Calculated properties

With rVV10, we obtain for Sb2S2Se [R-3m] a bulk modulus of 39 GPa.